Calculations on Pca21 HfO$_{2}$ with S replacing 3.12% of the anions (σ = 0, Hf$_{32}$O$_{62}$S$_{2}$ simulation cell, monodomain, direction 1 = longest axis, direction 3 = +P defined from the fluorite structure) with DFT (r2SCAN) (remark: not checked against measurements) yield a piezoelectric coefficient d$_{33}$ of -2.3 pm/V, a piezoelectric coefficient d$_{31}$ of -2.8 pm/V, a piezoelectric coefficient d$_{32}$ of -2.1 pm/V, a piezoelectric coefficient d$_{15}$ of -2.7 pm/V, a piezoelectric coefficient d$_{24}$ of 8.0 pm/V and a clamped-film piezoelectric coefficient d33,f along c of -3.81 pm/V. With DFT-PBEsol, we obtain for Mg- and Mo-codoped o-HfO$_{2}$ (Pca2₁), Mg at 6.25% and Mo at 6.25% of the cation sublattice (zero stress, single Hf$_{28}$Mg$_{2}$Mo$_{2}$O$_{64}$ SQS, single domain, axis 1 ∥ long axis, axis 3 ∥ P (fluorite reference)) (remark: not checked against measurements) a piezoelectric coefficient d$_{33}$ of -2.1 pm/V, a piezoelectric coefficient d$_{31}$ of -5.4 pm/V, a piezoelectric coefficient d$_{32}$ of -1.7 pm/V, a piezoelectric coefficient d$_{15}$ of -4.1 pm/V, a piezoelectric coefficient d$_{24}$ of 8.8 pm/V and a clamped-film piezoelectric coefficient d33,f along c of -4.01 pm/V. Calculations on Ba- and W-codoped o-HfO$_{2}$ (Pca2₁), Ba at 6.25% and W at 6.25% of the cation sublattice (zero stress, single Hf$_{28}$Ba$_{2}$W$_{2}$O$_{64}$ SQS, single domain, axis 1 ∥ long axis, axis 3 ∥ P (fluorite reference)) with hybrid DFT (HSE06) (remark: not checked against measurements; uncertain, as one strain is very soft) yield a piezoelectric coefficient d$_{33}$ of -5.1 pm/V, a piezoelectric coefficient d$_{31}$ of -24.8 pm/V, a piezoelectric coefficient d$_{32}$ of 0.8 pm/V, a piezoelectric coefficient d$_{15}$ of -13.2 pm/V and a piezoelectric coefficient d$_{24}$ of 4.4 pm/V. Calculations on hexagonal wurtzite Zn$_{0.67}$Mg$_{0.33}$O with 4.17% anion-site Se doping (cell and ions relaxed to zero stress, one Zn$_{32}$Mg$_{16}$O$_{46}$Se$_{2}$ SQS cell, single ferroelectric domain) with DFT (LDA) (remark: the same calculation in r2SCAN+rVV10 missed its lab check) yield a piezoelectric coefficient d$_{33}$ of 15.8 pm/V, a piezoelectric coefficient d$_{31}$ of -7.2 pm/V, a piezoelectric coefficient d$_{15}$ of -11.6 pm/V and a clamped-film piezoelectric coefficient d33,f along c of 7.75 pm/V. With DFT (r2SCAN), we obtain for Pca2₁ Hf$_{0.75}$Zr$_{0.25}$O$_{2}$ with 3.12% Si on the cation sites (zero stress, single Hf$_{23}$Zr$_{8}$SiO$_{64}$ SQS, single domain, axis 1 ∥ long axis, axis 3 ∥ P (fluorite reference)) (remark: not checked against measurements) a piezoelectric coefficient d$_{33}$ of -2.2 pm/V, a piezoelectric coefficient d$_{31}$ of -6.1 pm/V, a piezoelectric coefficient d$_{32}$ of -1.5 pm/V, a piezoelectric coefficient d$_{15}$ of -7.5 pm/V, a piezoelectric coefficient d$_{24}$ of 10.9 pm/V and a clamped-film piezoelectric coefficient d33,f along c of -3.97 pm/V. Calculations on wurtzite-structure Zn$_{0.67}$Mg$_{0.33}$O with 8.33% cation-site occupancy by scandium and 4.17% charge-compensating metal-site vacancies (cell and ions relaxed to zero stress, one Zn$_{26}$Mg$_{16}$Sc$_{4}$O$_{48}$ SQS cell, single ferroelectric domain) with DFT (LDA) (remark: the same calculation in r2SCAN+rVV10 missed its lab check; uncertain, as one strain is very soft; functionals disagree widely) yield a piezoelectric coefficient d$_{33}$ of 78.7 pm/V. Calculations on Pca2₁ Hf$_{0.75}$Zr$_{0.25}$O$_{2}$ with 3.12% Ge on the cation sites (zero stress, single Hf$_{23}$Zr$_{8}$GeO$_{64}$ SQS, single domain, axis 1 ∥ long axis, axis 3 ∥ P (fluorite reference)) with DFT (LDA) (remark: not checked against measurements) yield a piezoelectric coefficient d$_{33}$ of -2.7 pm/V, a piezoelectric coefficient d$_{31}$ of -2.2 pm/V, a piezoelectric coefficient d$_{32}$ of -2.0 pm/V, a piezoelectric coefficient d$_{15}$ of -2.5 pm/V, a piezoelectric coefficient d$_{24}$ of 8.4 pm/V and a clamped-film piezoelectric coefficient d33,f along c of -4.07 pm/V. Calculations on Mg- and Ta-codoped o-Hf$_{0.5}$Zr$_{0.5}$O$_{2}$ (Pca2₁), Mg at 6.25% and Ta at 12.5% of the cation sublattice (zero stress, single Hf$_{13}$Zr$_{13}$Ta$_{4}$Mg$_{2}$O$_{64}$ SQS, single domain, axis 1 ∥ long axis, axis 3 ∥ P (fluorite reference)) with DFT (LDA) (remark: not checked against measurements) yield a piezoelectric coefficient d$_{33}$ of -2.8 pm/V, a piezoelectric coefficient d$_{31}$ of -2.1 pm/V, a piezoelectric coefficient d$_{32}$ of -2.2 pm/V, a piezoelectric coefficient d$_{15}$ of -1.9 pm/V, a piezoelectric coefficient d$_{24}$ of 8.4 pm/V and a clamped-film piezoelectric coefficient d33,f along c of -4.25 pm/V.